First-principles data

bare, unpassivated (110) RuAl, surface Ru atom (bonded to 6 Al and 4 Ru, and to Br of the adsorbate; level with the adsorbate-free surface's top heavy atom; one of 3 alike) beside reacted SiBr4 (split into BrSi (on Ru), 2 × Br (on Al and Ru) and Br (on Ru)), areal coverage of 1.00 per square nanometer
functional: r²SCAN ΔSCF on r²SCAN+rVV10 geometries
remark: its lab check passed, but had no case like this; other products may be lower
core-level Ru 3d5/2 binding-energy shift (relative to the substrate's own line): 0.06 eV
initial-state part of the Ru 3d5/2 shift (relative to the substrate's own line): 0.16 eV
final-state (screening) part of the Ru 3d5/2 shift (relative to the substrate's own line): -0.10 eV